gaseous BCl3(NCMe), name: (acetonitrile)trichloroboron by CCSD(T)//ωB97X-D3(BJ) (remark: not checked against measurements) → vertical IE 10.24 eV, adiabatic IE 9.72 eV, electron affinity (adiabatic) 1.28 eV, negative-ion vertical detachment energy 2.85 eV
gaseous Mo(O)MeCl, name: chloro(methyl)oxomolybdenum by B2GP-PLYP-D3(BJ)//ωB97X-D3(BJ) (remark: not checked against measurements) → vertical IE 9.12 eV, adiabatic IE 8.22 eV, vertical electron affinity (VEA) 1.43 eV, electron affinity (adiabatic) 1.55 eV, negative-ion vertical detachment energy 1.57 eV
gaseous PH2(OiPr), name: isopropoxyphosphine by ωB97M-V//ωB97X-D3(BJ) (remark: not checked against measurements) → vertical IE 9.74 eV, adiabatic IE 8.60 eV
gaseous ZrCpH2, name: (cyclopentadienyl)dihydridozirconium by PBE0-D3(BJ)//ωB97X-D3(BJ) (remark: not checked against measurements) → vertical IE 6.60 eV, adiabatic IE 6.23 eV, vertical electron affinity (VEA) 0.50 eV, electron affinity (adiabatic) 0.72 eV, negative-ion vertical detachment energy 0.86 eV
gaseous AsCl2(NEt2), name: dichloro(diethylamino)arsine by PBE0-D3(BJ)//ωB97X-D3(BJ) (remark: not checked against measurements) → vertical IE 8.70 eV, electron affinity (adiabatic) 1.35 eV, negative-ion vertical detachment energy 3.02 eV
gaseous SiCl(OMe)2, name: chlorodimethoxosilicon by B2GP-PLYP-D3(BJ)//ωB97X-D3(BJ) (remark: not checked against measurements) → vertical IE 8.13 eV, adiabatic IE 6.60 eV, vertical electron affinity (VEA) 0.89 eV, electron affinity (adiabatic) 1.95 eV, negative-ion vertical detachment energy 2.91 eV
gaseous SO, name: sulfur monoxide by B2GP-PLYP-D3(BJ)//ωB97X-D3(BJ) (remark: not checked against measurements) → vertical IE 10.36 eV, adiabatic IE 10.32 eV, vertical electron affinity (VEA) 0.83 eV, negative-ion vertical detachment energy 1.13 eV
gaseous GaH3(NHMe2), name: (dimethylamine)trihydridogallium by PBE0-D3(BJ)//ωB97X-D3(BJ) (remark: not checked against measurements) → vertical IE 9.61 eV, adiabatic ionization potential (cation consists of loosely bound fragments) 7.98 eV
gaseous SnCl2(AsH3), name: (arsine)dichlorotin by r2SCAN-D4//ωB97X-D3(BJ) (remark: not checked against measurements) → vertical IE 8.99 eV, adiabatic IE 8.62 eV, vertical electron affinity (VEA) 0.53 eV, adiabatic EA with the anion optimized to a complex of weakly interacting fragments 1.48 eV, vertical electron detachment energy of the weakly bound anionic fragment complex 1.90 eV
gaseous GaF(OH)2, name: fluorodihydroxogallium by CCSD(T)//ωB97X-D3(BJ) (remark: not checked against measurements) → vertical IE 12.34 eV, adiabatic IE 11.47 eV, vertical electron affinity (VEA) 0.17 eV, electron affinity (adiabatic) 0.89 eV, negative-ion vertical detachment energy 2.35 eV
gaseous SnCl2(NH3), name: amminedichlorotin by PBE0-D3(BJ)//ωB97X-D3(BJ) (remark: not checked against measurements) → vertical IE 9.07 eV, adiabatic IE 8.65 eV, adiabatic EA with the anion optimized to a complex of weakly interacting fragments 0.97 eV, vertical electron detachment energy of the weakly bound anionic fragment complex 1.98 eV
gaseous Zr(NCO)4, name: tetrakis(isocyanato)zirconium by PBE0-D3(BJ)//ωB97X-D3(BJ) (remark: not checked against measurements) → vertical IE 10.57 eV, adiabatic IE 10.42 eV, vertical electron affinity (VEA) 1.23 eV, electron affinity (adiabatic) 1.68 eV, negative-ion vertical detachment energy 2.53 eV
gaseous SiH2(NCMe), name: (acetonitrile)dihydridosilicon by r2SCAN-D4//ωB97X-D3(BJ) (remark: not checked against measurements) → vertical IE 7.18 eV, adiabatic IE 6.58 eV, adiabatic EA with the anion optimized to a complex of weakly interacting fragments 0.71 eV, vertical electron detachment energy of the weakly bound anionic fragment complex 1.86 eV
gaseous BH2(NHtBu), name: (tert-butylamino)borane by CCSD(T)//ωB97X-D3(BJ) → vertical IE 9.98 eV
gaseous Se(SiMe3), name: (trimethylsilyl)selenium by CCSD(T)//ωB97X-D3(BJ) (remark: not checked against measurements) → vertical IE 8.72 eV, adiabatic IE 8.47 eV, vertical electron affinity (VEA) 2.27 eV, electron affinity (adiabatic) 2.51 eV, negative-ion vertical detachment energy 2.71 eV
gaseous Mg(CF3)Cl, name: chloro(trifluoromethyl)magnesium by CCSD(T)//ωB97X-D3(BJ) (remark: not checked against measurements) → vertical IE 11.18 eV, adiabatic IE 10.05 eV, vertical electron affinity (VEA) 0.44 eV, electron affinity (adiabatic) 1.23 eV, negative-ion vertical detachment energy 1.99 eV
gaseous ScCl3, name: scandium trichloride by PBE0-D3(BJ)//ωB97X-D3(BJ) (remark: not checked against measurements) → vertical IE 11.17 eV, adiabatic IE 10.73 eV, vertical electron affinity (VEA) 1.63 eV, electron affinity (adiabatic) 1.86 eV, negative-ion vertical detachment energy 2.16 eV
gaseous GaCl(OEt), name: chloro(ethoxo)gallium by ωB97M-V//ωB97X-D3(BJ) (remark: not checked against measurements) → vertical IE 8.71 eV, adiabatic IE 7.53 eV, vertical electron affinity (VEA) 1.99 eV, electron affinity (adiabatic) 2.76 eV, negative-ion vertical detachment energy 3.36 eV
gaseous Fe(CO)5, name: pentacarbonyliron by r2SCAN-D4//ωB97X-D3(BJ) (remark: not checked against measurements; the double hybrid and the other functionals disagree) → vertical IE 8.72 eV, electron affinity (adiabatic) 1.05 eV, negative-ion vertical detachment energy 2.32 eV
gaseous WOCl2, name: dichlorooxotungsten by PBE0-D3(BJ)//ωB97X-D3(BJ) (remark: not checked against measurements; a ground state's spin is unsure) → vertical IE 9.02 eV, adiabatic IE 8.71 eV, vertical electron affinity (VEA) 1.81 eV, electron affinity (adiabatic) 1.84 eV
gaseous WCp(NO), name: (cyclopentadienyl)(nitrosyl)tungsten by r2SCAN-D4//ωB97X-D3(BJ) (remark: not checked against measurements; a ground state's spin is unsure) → vertical IE 6.73 eV, adiabatic IE 6.56 eV, vertical electron affinity (VEA) 1.24 eV, electron affinity (adiabatic) 1.33 eV
gaseous GaMe(OEt), name: ethoxo(methyl)gallium by ωB97M-V//ωB97X-D3(BJ) (remark: not checked against measurements) → vertical IE 7.55 eV, adiabatic IE 6.40 eV, vertical electron affinity (VEA) 1.03 eV, electron affinity (adiabatic) 1.50 eV, negative-ion vertical detachment energy 1.77 eV
gaseous PbI3, name: lead triiodide by B2GP-PLYP-D3(BJ)//ωB97X-D3(BJ) (remark: not checked against measurements) → vertical IE 8.37 eV, IP_ad (cation rearranges during geometry optimization) 7.72 eV, electron affinity (adiabatic) 4.26 eV
gaseous CoCp(CNMe), name: (cyclopentadienyl)(methyl isocyanide)cobalt by r2SCAN-D4//ωB97X-D3(BJ) → vertical IE 6.39 eV
gaseous SnMe2(OH), name: hydroxodimethyltin by B2GP-PLYP-D3(BJ)//ωB97X-D3(BJ) (remark: not checked against measurements) → vertical IE 7.51 eV, adiabatic IE 6.59 eV, vertical electron affinity (VEA) 1.21 eV, electron affinity (adiabatic) 1.86 eV, negative-ion vertical detachment energy 2.42 eV
gaseous SiMe2(NMe2), name: (dimethylamido)dimethylsilicon by CCSD(T)//ωB97X-D3(BJ) (remark: not checked against measurements) → vertical IE 6.38 eV, adiabatic IE 5.43 eV, vertical electron affinity (VEA) 0.26 eV, electron affinity (adiabatic) 0.89 eV, negative-ion vertical detachment energy 1.64 eV
gaseous LaCl3, name: lanthanum trichloride by B2GP-PLYP-D3(BJ)//ωB97X-D3(BJ) → vertical IE 11.04 eV
gaseous SiMe4, name: tetramethylsilane by PBE0-D3(BJ)//ωB97X-D3(BJ) (remark: not checked against measurements) → vertical IE 10.12 eV, adiabatic IE 9.18 eV
gaseous Si(vinyl)3, name: trivinylsilicon by CCSD(T)//ωB97X-D3(BJ) (remark: not checked against measurements) → vertical IE 6.71 eV, adiabatic IE 6.07 eV, vertical electron affinity (VEA) 0.83 eV, electron affinity (adiabatic) 1.35 eV, negative-ion vertical detachment energy 1.87 eV
gaseous GaCl3(NHMe2), name: trichloro(dimethylamine)gallium by r2SCAN-D4//ωB97X-D3(BJ) (remark: not checked against measurements) → vertical IE 10.08 eV, adiabatic ionization potential (cation consists of loosely bound fragments) 9.13 eV, electron affinity (adiabatic) 0.68 eV, negative-ion vertical detachment energy 2.43 eV
gaseous TaF(OH), name: fluoro(hydroxo)tantalum by r2SCAN-D4//ωB97X-D3(BJ) (remark: not checked against measurements; a ground state's spin is unsure) → vertical IE 7.72 eV, adiabatic IE 7.31 eV, vertical electron affinity (VEA) 0.72 eV, electron affinity (adiabatic) 0.72 eV, negative-ion vertical detachment energy 0.76 eV
gaseous AuI2, name: gold diiodide by r2SCAN-D4//ωB97X-D3(BJ) (remark: not checked against measurements) → vertical IE 8.75 eV